Computed values

Compound  Space group  System  Functional  Remark  E_form [eV]
Ni6LaSi4  P-6m2  neutral Si monovacancy (9-fold site), 33-atom cell, chemical potentials of the pure elements  optPBE-vdW  doubtful: it includes the strain energy of another functional's geometry  2.59